The reaction CCTBA → C12H9Co2O6* + H* (by C-H scission; CCTBA = dicobalt hexacarbonyl tert-butylacetylene) at a full inhibitor layer of butanethiol (bound by BuSH → C4H9S* + ½ H2; 5.7 per nm²), less one molecule per cell, on bare Ru(0001) slab (1.57 nm² cell) was studied in rev-vdW-DF2//r2SCAN+rVV10 (remark: not checked against measurements), where its ΔE_rxn (separated reactants → adsorbed products) equals 1.89 eV.
The reaction [C3H2N2]H* + Hf(NMe2)4 → [C3H2N2]Hf(NMe2)3* + HNMe2 (Hf(NMe2)4 = tetrakis(dimethylamido)hafnium) at a full inhibitor layer of imidazole (bound by imidazole → C3H3N2* + ½ H2; 6.1 per nm²), less one molecule per cell, on bare W(110) slab (1.48 nm² cell, gas at 10 Pa) was studied in transition-state theory on optB88-vdW//r2SCAN+rVV10 (remark: not checked against measurements; with estimated vibrations), where its log10 of the net rate per site in s⁻¹ at 150 °C, for this reaction in the absence of competing ones equals -7.4, its log10 of the net rate per site in s⁻¹ at 250 °C, for this reaction in the absence of competing ones equals -7.2 and its log10 of the net rate per site in s⁻¹ at 350 °C, for this reaction in the absence of competing ones equals -7.1.
The initial uptake of MoOCl4 with no inhibitor on bare rhodium(111) versus amorphous SiO2, OH coverage 4.1 nm⁻² (precursor at 10 Pa) was studied in transition-state theory on r2SCAN+rVV10 (no better than guessing on published processes) (remark: this method missed its lab check on sticking probabilities; first steps on ideal surfaces, not a film's selectivity; one patch of a glass that a learned potential made; the slab has a lower form; this approach missed its lab check on selectivity; uptake on Rh(111) may be too high), where its log10(R_Rh(111)/R_SiO2) for uptake at 250 °C equals 1.2, its log10(R_Rh(111)/R_SiO2) for uptake at 400 °C equals 1.8 and its log10(R_Rh(111)/R_SiO2) for uptake at 550 °C equals 2.3.
Mo(CO)6 adsorbed on a full inhibitor layer of butanoic acid (bound by nPrCOOH → C4H7O2* + ½ H2; 5.6 per nm²), less one molecule per cell, on bare TiN(100) (1.78 nm² cell) was studied in r2SCAN+rVV10, where its shortest distance from the molecule's C to an inhibitor's H equals 2.58 Å, its precursor Mo height above the top non-hydrogen atom of the undisturbed layer equals 2.4 Å and its net molecular charge in the adsorbed state (Bader partitioning) equals -0.03 e.
TiI4 adsorbed on a full inhibitor layer of (dimethylamino)trimethylsilane (bound by SiMe3(NMe2) + H* → SiC3H9* + C2H7N; 2.8 per nm²), less one molecule per cell, on amorphous SiO2 with 4.1 OH per nm² (1.45 nm² cell) was studied in rev-vdW-DF2//r2SCAN+rVV10 (remark: not checked against measurements; one patch of a glass that a learned potential made; the slab has a lower form), where its molecular E_ads, negative for exothermic adsorption equals -0.51 eV.
The reaction Ru(chd)(CO)2* + H2 → Ru(chd)(CO)(H2)* + CO on amorphous HfO2 with 6.7 OH per nm², carrying the product of Ru(chd)(CO)3 → Ru(chd)(CO)2* + CO (1.19 nm² cell, gas at 10 Pa) was studied in transition-state theory on optB88-vdW//r2SCAN+rVV10 (remark: not checked against measurements; one patch of a glass that a learned potential made; with estimated vibrations), where its log10 of the first-order rate constant for reaction of the adsorbed species, in s⁻¹, at 250 °C equals -2.2.
The reaction [C8H11O2Si]* + Mo(CO)6 → [C8H11O2Si]Mo(CO)5* + CO at a full inhibitor layer of trimethoxy(phenyl)silane (bound by SiPh(OMe)3 + H* → SiC8H11O2* + CH4O; 1.8 per nm²) on amorphous Al2O3 film surface with an areal OH density of 7.2/nm² (1.11 nm² cell) was studied in r2SCAN+rVV10 (remark: one patch of a glass that a learned potential made; the slab has a lower form), where its Bader charge on the reacting O atom in the transition state equals -1.40 e, its Bader charge on the reacting Mo atom in the transition state equals 1.44 e and its Bader charge on the reacting C atom in the transition state equals 1.13 e.
Within transition-state theory on rev-vdW-DF2//r2SCAN+rVV10, the reaction [C7H5O2]* + Hf(NMe2)4 → NMe2* + [C7H5O2]Hf(NMe2)3 (Hf(NMe2)4 = tetrakis(dimethylamido)hafnium) at a full inhibitor layer of benzoic acid (bound by PhCOOH + NH2* → C7H5O2* + NH3; 4.3 per nm²), less one molecule per cell, on amorphous Si3N4 film surface with NH2 and NH site densities of 4.3 and 4.3 nm⁻², respectively (1.16 nm² cell, gas at 10 Pa) (remark: not checked against measurements; from a constrained structure, not a true saddle; its edge-sharing tetrahedra may be unusually reactive; one patch of a glass that a learned potential made; the slab has a lower form; with estimated vibrations) is found to have a log10 of the first-order rate constant for reaction of the adsorbed species, in s⁻¹, at 250 °C of -35.4.
The reaction SiMe3(NMe2) → SiMe3* + NMe2* (SiMe3(NMe2) = (dimethylamino)trimethylsilane) on bare Ta(110) slab (1.23 nm² cell) was studied in r2SCAN+rVV10 (remark: an unconfirmed saddle), where its Bader charge on the reacting Ta atom in the transition state equals -0.15 e, its Bader charge on the reacting Si atom in the transition state equals 2.66 e and its Bader charge on the reacting N atom in the transition state equals -1.47 e.
The reaction O-H* + Ru(tmm)(CO)3 → O-Ru(CO)3(tmm·H)* (Ru(tmm)(CO)3 = tricarbonyl(trimethylenemethane)ruthenium) at a full inhibitor layer of butylphosphonic acid (bound by BuPO3H2 + OH* → PC4H10O3* + H2O; 3.4 per nm²), less one molecule per cell, on amorphous MoO3 with 4.1 OH per nm² (a model of molybdenum's native oxide) (1.46 nm² cell, gas at 10 Pa) was studied in transition-state theory on HSE06-D3(BJ)//r2SCAN+rVV10 (remark: not checked against measurements; a structure isn't fully relaxed; from a constrained structure, not a true saddle; one patch of a glass that a learned potential made; the reference layer relaxed to a lower form; with estimated vibrations), where its log10 of the first-order rate constant for reaction of the adsorbed species, in s⁻¹, at 250 °C equals -1.8.
The reaction O-H* + HfCl4 → O-HfCl3* + HCl at a full inhibitor layer of 3-hexyne (bound by hexyne + H* → C6H11*; 2.8 per nm²), less one molecule per cell, on wurtzite-type CoO(0001) surface with a bridging OH coverage of 5.7 nm⁻² (model of the native oxide of Co) (1.40 nm² cell, gas at 10 Pa) was studied in transition-state theory on optB88-vdW//r2SCAN+rVV10 (remark: not checked against measurements; from a constrained structure, not a true saddle; the products lie above the transition state; this method nearly closes the oxide's gap; with estimated vibrations), where its Arrhenius activation energy for reaction from the adsorbed state (250 °C) equals 1.01 eV, its log10 of the first-order rate constant for reaction of the adsorbed species, in s⁻¹, at 250 °C equals 3.4 and its base-10 logarithm of the reactive sticking coefficient, 250 °C equals 0.0.
The reaction MoO2Cl2 → MoO2Cl* + Cl* on bare Cu(110) slab (1.08 nm² cell, gas at 10 Pa) was studied in transition-state theory on optB88-vdW//r2SCAN+rVV10 (remark: r2SCAN+rVV10 missed its lab check on sticking probabilities; an upper limit; no saddle was found), where its base-10 logarithm of the reactive sticking coefficient, 250 °C equals 0.0.